DFT results

Compound & Space group & Case & Functional & Calculated bandgap energy [eV] \\
\hline
MnGaSn & I4mm & biaxially strained by +1.5% in the (001) plane, cell otherwise fixed & HISS & 0.0 \\